[r2SCAN shifted to the HSE06 gap] Rb2NaSc3F12 (R-3m, no. 166): E_onset (direct absorption, α = 1/μm) = 8.53 eV, calculated E_onset − Eg = 0.19 eV, E_onset (direct absorption, α = 10/μm) = 8.76 eV, direct-transition absorption coefficient α(589 nm) = 0.00 per μm, ideal PCE at 0.5 μm absorber thickness (direct transitions only) = 0.0 %